First-principles data

The (110) surface of PbZrF6 (Cmme) (15.6 Å film) was studied in HSE06, where its calculated E_g^dir equals 6.690 eV.